Computed values

Formula, Case, Functional, Remark, Result
formation of Sn(OH)3(OOH) and Sn(OH)3(CH3) from H2O2 and Sn(OH)2(CH3)(OSn(OH)3) in an aqueous medium, "undissociated molecules at 1 mol/L in pure water, no explicit solvent", r2SCAN-D4/SMD//B3LYP-D4, checked against only a few measurements, change in Gibbs energy on reaction at 25 °C 11.4 kJ mol⁻¹
aq. reaction producing SiH3(CH2CH3) + SiF(OH)3 from HF + Si(OH)3(CH2CH2SiH3), "undissociated molecules at 1 mol/L in pure water, no explicit solvent", PBE0-D3(BJ)/SMD//B3LYP-D4, checked against only a few measurements; the continuum hydrates HF too weakly, change in Gibbs energy on reaction at 25 °C -135.5 kJ mol⁻¹
formation of H2SO4 and SiF3(OH) from H2O and SiF3(OS(O)2(OH)) in an aqueous medium, "undissociated molecules at 1 mol/L in pure water, no explicit solvent", LC-ωPBE-D3(BJ)/SMD//B3LYP-D4, checked against only a few measurements, change in Gibbs energy on reaction at 25 °C -49.2 kJ mol⁻¹
reaction of [SiH(OH)(BH3)(SiH3)]⁻ with CH3C(O)OOH in water to give [Si(OH)2(BH3)(SiH3)]⁻ and CH3COOH, "undissociated molecules at 1 mol/L in pure water, no explicit solvent", LC-ωPBE-D3(BJ)/SMD//B3LYP-D4, checked against only a few measurements, change in Gibbs energy on reaction at 25 °C -437.2 kJ mol⁻¹
the aqueous reaction NH3 + SiCl(SiH3)3 → HCl + Si(NH2)(SiH3)3, "undissociated molecules at 1 mol/L in pure water, no explicit solvent", LC-ωPBE-D3(BJ)/SMD//B3LYP-D4, checked against only a few measurements, change in Gibbs energy on reaction at 25 °C 54.4 kJ mol⁻¹
aqueous reaction HOOCCOOH + In(OH)2(OIn(OH)2(H2O))(H2O) → In(OH)2(OC(O)(C(O)(OH)))(H2O) + In(OH)3(H2O), "undissociated molecules at 1 mol/L in pure water, no explicit solvent", PBE0-D3(BJ)/SMD//B3LYP-D4, checked against only a few measurements, change in Gibbs energy on reaction at 25 °C -9.4 kJ mol⁻¹
aq. reaction producing SiF(OH)(GeH3)(SiH3) + H2 from HF + SiH(OH)(GeH3)(SiH3), "undissociated molecules at 1 mol/L in pure water, no explicit solvent", LC-ωPBE-D3(BJ)/SMD//B3LYP-D4, checked against only a few measurements; the continuum hydrates HF too weakly, change in Gibbs energy on reaction at 25 °C -103.5 kJ mol⁻¹
aq. reaction producing SiF2(OH)(SiH3) + H2 from SiHF2(SiH3) + H2O, "undissociated molecules at 1 mol/L in pure water, no explicit solvent", DLPNO-CCSD(T)/CBS//B3LYP-D4 plus ωB97M-V/SMD solvation, checked against only a few measurements, change in Gibbs energy on reaction at 25 °C -96.3 kJ mol⁻¹
the aqueous reaction H2O + Si(OH)3(N(SiH3)2) → Si(OH)4 + SiH3(NHSiH3), "undissociated molecules at 1 mol/L in pure water, no explicit solvent", LC-ωPBE-D3(BJ)/SMD//B3LYP-D4, checked against only a few measurements, change in Gibbs energy on reaction at 25 °C -34.2 kJ mol⁻¹
aq. reaction producing CH3OH + Si(OH)4 from Si(OH)3(OCH3) + H2O, "undissociated molecules at 1 mol/L in pure water, no explicit solvent", r2SCAN-D4/SMD//B3LYP-D4, checked against only a few measurements, change in Gibbs energy on reaction at 25 °C -10.4 kJ mol⁻¹
the aqueous reaction H2O + Al(OH)2(OAl(OH)2(H2O))(H2O) → Al(OH)3(H2O) + Al(OH)3(H2O), "undissociated molecules at 1 mol/L in pure water, no explicit solvent", ωB97M-V/C-PCM//B3LYP-D4, checked against only a few measurements, change in Gibbs energy on reaction at 25 °C 46.8 kJ mol⁻¹
the aqueous reaction HCl + Si(OH)3(N(SiH3)2) → SiCl(OH)3 + SiH3(NHSiH3), "undissociated molecules at 1 mol/L in pure water, no explicit solvent", PBE0-D3(BJ)/SMD//B3LYP-D4, checked against only a few measurements, change in Gibbs energy on reaction at 25 °C -32.6 kJ mol⁻¹
aq. reaction producing H2O + SiH2(OH)(OAsH2) from H2O2 + SiH2(OH)(AsH2), "undissociated molecules at 1 mol/L in pure water, no explicit solvent", LC-ωPBE-D3(BJ)/SMD//B3LYP-D4, checked against only a few measurements, change in Gibbs energy on reaction at 25 °C -379.4 kJ mol⁻¹
aq. reaction producing Si(OH)2(SiH3)(SnH3) + H2 from H2O + SiH(OH)(SiH3)(SnH3), "undissociated molecules at 1 mol/L in pure water, no explicit solvent", r2SCAN-D4/SMD//B3LYP-D4, checked against only a few measurements, change in Gibbs energy on reaction at 25 °C -77.3 kJ mol⁻¹
aq. reaction producing HF + Si(OOH)(OSiH3)3 from SiF(OSiH3)3 + H2O2, "undissociated molecules at 1 mol/L in pure water, no explicit solvent", ωB97M-V/SMD//B3LYP-D4, checked against only a few measurements; the continuum hydrates HF too weakly, change in Gibbs energy on reaction at 25 °C 56.8 kJ mol⁻¹; electronic energy change of the reaction 51.8 kJ mol⁻¹
reaction of Sn(OH)3(OSi(OH)3) with H3PO4 in water to give Sn(OH)3(OP(O)(OH)2) and Si(OH)4, "undissociated molecules at 1 mol/L in pure water, no explicit solvent", DLPNO-CCSD(T)/CBS//B3LYP-D4 plus ωB97M-V/SMD solvation, checked against only a few measurements, change in Gibbs energy on reaction at 25 °C -9.5 kJ mol⁻¹
aq. reaction producing HCl + SiH(OH)(SiH3)2 from HOCl + SiH2(SiH3)2, "undissociated molecules at 1 mol/L in pure water, no explicit solvent", PBE0-D3(BJ)/SMD//B3LYP-D4, checked against only a few measurements, change in Gibbs energy on reaction at 25 °C -309.5 kJ mol⁻¹
aq. reaction producing Ge(OH)3(OOH) + GeH3(OH) from H2O2 + Ge(OH)3(OGeH3), "undissociated molecules at 1 mol/L in pure water, no explicit solvent", r2SCAN-D4/SMD//B3LYP-D4, checked against only a few measurements, change in Gibbs energy on reaction at 25 °C 16.0 kJ mol⁻¹
the aqueous reaction CH3C(O)OOH + GeHF3 → CH3COOH + GeF3(OH), "undissociated molecules at 1 mol/L in pure water, no explicit solvent", LC-ωPBE-D3(BJ)/SMD//B3LYP-D4, checked against only a few measurements, change in Gibbs energy on reaction at 25 °C -355.4 kJ mol⁻¹
aq. reaction producing SiF(OH)(SiH3)2 + H2 from SiHF(SiH3)2 + H2O, "undissociated molecules at 1 mol/L in pure water, no explicit solvent", PBE0-D3(BJ)/SMD//B3LYP-D4, checked against only a few measurements, change in Gibbs energy on reaction at 25 °C -67.2 kJ mol⁻¹
aq. reaction producing CH3COOH + Si(OSiH3)4 from CH3C(O)OOH + Si(SiH3)(OSiH3)3, "undissociated molecules at 1 mol/L in pure water, no explicit solvent", DLPNO-CCSD(T)/CBS//B3LYP-D4 plus ωB97M-V/SMD solvation, checked against only a few measurements, change in Gibbs energy on reaction at 25 °C -556.5 kJ mol⁻¹
the aqueous reaction B(OH)2(NHBH2) + HF → BH2(NH2) + BF(OH)2, "undissociated molecules at 1 mol/L in pure water, no explicit solvent", DLPNO-CCSD(T)/CBS//B3LYP-D4 plus ωB97M-V/SMD solvation, "ωB97M-V favors borates' fluorination far too much, to judge by measurements; the continuum hydrates HF too weakly", change in Gibbs energy on reaction at 25 °C -57.8 kJ mol⁻¹
aq. reaction producing CH3COOH + SiH3(OH) from CH3C(O)OOH + SiH4, "undissociated molecules at 1 mol/L in pure water, no explicit solvent", LC-ωPBE-D3(BJ)/SMD//B3LYP-D4, checked against only a few measurements, change in Gibbs energy on reaction at 25 °C -417.4 kJ mol⁻¹
aqueous reaction HF + [Si(OH)3(OIn(OH)3)]⁻ → Si(OH)4 + [InF(OH)3]⁻, "undissociated molecules at 1 mol/L in pure water, no explicit solvent", r2SCAN-D4/SMD//B3LYP-D4, checked against only a few measurements; the continuum hydrates HF too weakly; continuum solvation is poor at so high a charge, change in Gibbs energy on reaction at 25 °C -28.4 kJ mol⁻¹